DFT results

a free-standing (210) film of 12 cation layers cut from antipolar orthorhombic (Pbca) HfO2, indexed on a 10.0 × 5.2 × 5.0 Å cell, bare
functional: r2SCAN+rVV10
remark: not checked against measurements
surface excess stress parallel to the cell edge of length 5.04 Å (positive values indicate tension): -2.85 N/m
surface stress τ transverse to the 5.04 Å unit-cell edge (τ > 0 tensile): 0.82 N/m
magnitude of the shear component of the surface stress along the 5.04 Å axis: 0.00 N/m

Pca2_1 Hf$_{0.5}$Zr$_{0.5}$O$_2$ (100) slab in vacuum (6 cation layers), P ∥ c, alternating Hf/Zr planes, 1 H$_2$O(ads)/26 Å² on each face
functional: r2SCAN+rVV10
remark: not checked against measurements
surface excess stress parallel to the cell edge of length 5.04 Å (positive values indicate tension): -0.78 N/m
surface stress τ transverse to the 5.04 Å unit-cell edge (τ > 0 tensile): -0.88 N/m
magnitude of the shear component of the surface stress along the 5.04 Å axis: 1.79 N/m